With HSE06, we obtain for Re_{Al} in α-Al2O3 [R-3c] (net charge: +1, number of unpaired electrons: 3) a distance from Re to O (the 3 nearest O) of 1.97 Å, a stretching force constant between Re and O (the 3 nearest O) of 15.9 eV/Å², a distance from Re to O (the 4th to 6th nearest O) of 2.02 Å and a stretching force constant between Re and O (the 4th to 6th nearest O) of 12.2 eV/Å².